Computed values

At the r2SCAN+rVV10 level, a C atom (bonded to 3 H and O; one of 4 alike) of intact adsorbed Hf(OMe)4 on dehydrated amorphous SiO2 with strained, exposed Si sites and 1.4 free OH/nm² (θ = 0.69 nm⁻²) (remark: one small patch, and a learned potential made the glass; the surface is metastable, as it has a lower form; at best metastable, as a reacted form is lower) shows a d(C–H) of 1.09 Å, a d(C–O) of 1.41 Å and a perpendicular height above the outermost heavy atom of the adsorbate-free substrate of 2.9 Å.